Calculated properties

rev-vdW-DF2 run on HCOOH* dissociating to HCOO* + H* on Ir(111) at 2.5 Me-amd/nm², 1.61 nm² cell, Me-amd: N,N'-dimethylacetamidinate (remark: the barrier may be too high, as the path starts above the reactants' lowest state) finished: O-H distance in the transition state (breaking bond) = 1.26 Å, magnitude of the transition state's imaginary frequency (rigid slab) = 923 cm-1, net Bader charge on the adsorbate in the transition state = -0.24 e, zero-point correction to the forward barrier = -0.15 eV
rev-vdW-DF2 run on surface reaction CH2OH* → HCHO* + H* over θ-CuAl2(101) (Al/Cu termination) finished: O-H distance in the transition state (breaking bond) = 1.40 Å, magnitude of the transition state's imaginary frequency (rigid slab) = 1241 cm-1, net Bader charge on the adsorbate in the transition state = -1.46 e, zero-point correction to the forward barrier = -0.19 eV
rev-vdW-DF2 run on H2O(ads) → OH(ads) + H(ads) on Si-terminated IrSi(011), axes b < a < c, at an Si precoverage of 15.3 nm⁻², lateral cell area: 1.57 nm² (remark: the layer is metastable) finished: O-H distance in the transition state (breaking bond) = 1.24 Å, magnitude of the transition state's imaginary frequency (rigid slab) = 1069 cm-1, net Bader charge on the adsorbate in the transition state = -0.40 e, zero-point correction to the forward barrier = -0.14 eV
rev-vdW-DF2 run on H2O* dissociation into OH* + H* on the Mo(321) surface at an acac coverage of 1.8 nm⁻², 1.67 nm² cell, acac: acetylacetonate (remark: the layer has a lower arrangement that the search missed; the layer rearranges into a lower form than its reference) finished: O-H distance in the transition state (breaking bond) = 1.22 Å, magnitude of the transition state's imaginary frequency (rigid slab) = 1265 cm-1, net Bader charge on the adsorbate in the transition state = -0.35 e, zero-point correction to the forward barrier = -0.23 eV
rev-vdW-DF2 run on the reaction COH* → CO* + H* on Al-terminated Ni2Al3(10-11) finished: O-H distance in the transition state (breaking bond) = 1.42 Å, magnitude of the transition state's imaginary frequency (rigid slab) = 1326 cm-1, net Bader charge on the adsorbate in the transition state = -2.85 e, zero-point correction to the forward barrier = -0.16 eV
rev-vdW-DF2 run on the reaction CH3CH2OH* → CH3CH2O* + H* on Ru(0001) precovered with 2.9 PF3 per nm², 1.02 nm² cell finished: O-H distance in the transition state (breaking bond) = 1.45 Å, magnitude of the transition state's imaginary frequency (rigid slab) = 1134 cm-1, net Bader charge on the adsorbate in the transition state = -0.30 e, zero-point correction to the forward barrier = -0.25 eV